Formula	Space group	Case	Method	Remark	Result
MgLaCuP2	P3m1	-	MACE-MPA-0 (machine-learned potential)	-	lowest zone-center optical phonon frequency (negative if imaginary) 99.09 cm-1
SnCdAsSb	R3m, no. 160	-	OFR2	-	D(E) averaged from about 0.4 eV below to about 0.4 eV above E<sub>F</sub> 0.104 states/eV per atom
Sn<sub>2</sub>TiS<sub>2</sub>Te<sub>4</sub>	C2/m, no. 12	-	r2SCAN+D3(BJ)	-	E<sub>form</sub> -0.47 eV atom⁻¹
TiScSr<sub>2</sub>O<sub>6</sub>	C2/m, no. 12	neutral Sc-on-Sr antisite defect, 30-atom cell	PBEsol	-	D(E) averaged from about 0.4 eV below to about 0.4 eV above E<sub>F</sub> 0.497 states/eV per atom; spin polarization ratio near the Fermi energy -22.91 %; total spin magnetic moment of the cell 1.902 μ_B; largest single-site spin moment (m<sub>max</sub>) 0.287 μ_B
AgAsS(001) surface	Pnma, no. 62	8.9 Å film	r2SCAN	-	surface energy σ 0.81 J/m²
Al<sub>2</sub>CuSe<sub>3</sub>I(010) surface	Cm, no. 8	5.8 Å film	r2SCAN+D3(BJ)-ATM	-	surface energy σ 0.65 J/m²
CaCsN<sub>3</sub>O<sub>6</sub>	R3, no. 146	neutral Xe at an interstitial site, 44-atom cell, from the pure elements	HSE06	doubtful: it includes the strain energy of another functional's geometry	E<sub>f</sub> 2.99 eV
CaYPt2	P4/mmm	(110) surface, 7.3 Å film	r2SCAN+SOC	-	vacuum work function 3.34 eV
AlZn<sub>3</sub>Sc<sub>4</sub>	R-3m, no. 166	neutral Sc-on-Zn antisite defect (site 1 of 2), 32-atom cell	r2SCAN+D3(BJ)	-	D(E) averaged from about 0.4 eV below to about 0.4 eV above E<sub>F</sub> 0.819 states/eV per atom
AlGaBa(100) surface	P4/nmm, no. 129	11.1 Å film	PBEsol+D3(BJ)	-	vacuum work function 2.77 eV
Au<sub>2</sub>Nb(10-10) surface	P6/mmm, no. 191	16.0 Å film	HSEsol+SOC	doubtful: it includes the strain energy of another functional's geometry	surface energy σ 2.50 J/m²
SrGe<sub>2</sub>As<sub>2</sub>	-	neutral Sr monovacancy in a sheet, 35-atom cell, from the pure elements	mBEEF	doubtful: it includes the strain energy of another functional's geometry	E<sub>f</sub> 2.88 eV
Cr3Si-type PtNb<sub>3</sub>	-	Ta substituting for Pt, 1 in 8	r2SCAN	-	D(E) averaged from about 0.4 eV below to about 0.4 eV above E<sub>F</sub> 0.943 states/eV per atom
CsRbAu2	Amm2	-	N12	doubtful: it includes the strain energy of another functional's geometry	E<sub>form</sub> -0.14 eV atom⁻¹
Ga<sub>3</sub>In<sub>3</sub>PSb<sub>5</sub>	Pmm2, no. 25	neutral P-on-Sb antisite defect (site 1 of 3), 24-atom cell	PBEsol	-	D(E) averaged from about 0.4 eV below to about 0.4 eV above E<sub>F</sub> 0.069 states/eV per atom
NbTaC	Pmc2<sub>1</sub>, no. 26	-	PBEsol	-	theoretical band gap 0.00 eV